First-principles data

MoNa$_{2}$F$_{5}$ in P4/mmm by WC (remark: not the ground state) => largest local magnetic moment (spin contribution) 1.889 μ_B
LaCuSnS3 in P21/m, -2% biaxial strain in the (001) plane by CHGNet 0.3.0 (machine-learned potential) => cell volume per atom 24.5 A^3/atom